First-principles data

Calculations on Ba₄Zr₃TeO₁₂ in No. 229 with r²SCAN yield a density of 6.25 g/cm³ and a cohesive energy of 6.21 eV/atom.
With PBEsol, we obtain for Ti₈SnO (titanium tin oxide) in No. 20 a density of 5.47 g/cm³, an energy above competing phases of 40 meV/atom and a states at Fermi level of 1.09 per eV per atom.
With r²SCAN, we obtain for BaSrScWO5N in Imm2 a density of 6.68 g/cm³, an energy above competing phases of 6 meV/atom and a cohesive energy of 6.36 eV/atom.
Calculations on LiZnBe₃AsTe₃ in No. 156 with r²SCAN yield a density of 4.78 g/cm³, an energy above competing phases of 76 meV/atom and a cohesive energy of 3.14 eV/atom.
Calculations on RbZr₂OTe₂ in No. 123 with r2SCAN+rVV10 yield a density of 5.56 g/cm³, an energy above competing phases of 39 meV/atom, a cohesive energy of 5.19 eV/atom and a states at Fermi level of 0.25 per eV per atom.
Calculations on NiCo₄Te₁₀ (nickel cobalt telluride) in No. 12 with r²SCAN yield a density of 7.44 g/cm³, an energy above competing phases of 10 meV/atom, a cohesive energy of 3.26 eV/atom and a states at Fermi level of 0.39 per eV per atom.
Calculations on rocksalt tungsten carbide with r²SCAN yield a density of 15.64 g/cm³, a cohesive energy of 7.48 eV/atom and a states at Fermi level of 0.498 per eV per atom. Experimentally, WC (P-6m2) has a density of 15.77 g/cm³ (X-ray). Experimentally, WC (hexagonal, P-6m2) has a cohesive energy of 8.31 eV per atom (atomization energy from thermochemical data at 298 K).
Calculations on Ni₄Nb₂O₉ (nickel niobium oxide) in No. 60 with r2SCAN+U yield a density of 5.90 g/cm³ and an energy above competing phases of 12 meV/atom.
With r²SCAN, we obtain for Ca₂La₃N₄ (calcium lanthanum nitride) in No. 12 a density of 5.13 g/cm³, a cohesive energy of 5.20 eV/atom and a states at Fermi level of 0.11 per eV per atom.
With r²SCAN, we obtain for Bi₄MgO₈ (bismuth magnesium oxide) in No. 2 a density of 8.29 g/cm³, an energy above competing phases of 89 meV/atom and a cohesive energy of 3.96 eV/atom.
With r²SCAN, we obtain for Co₃Ga₂B₃ (cobalt gallium boride) in No. 63 a density of 7.15 g/cm³, an energy above competing phases of 69 meV/atom, a cohesive energy of 4.96 eV/atom and a states at Fermi level of 0.27 per eV per atom.
Calculations on TiTa2W5Hg in Cmcm with r²SCAN yield a density of 16.48 g/cm³, an energy above competing phases of 38 meV/atom, a cohesive energy of 6.84 eV/atom and a states at Fermi level of 0.52 per eV per atom.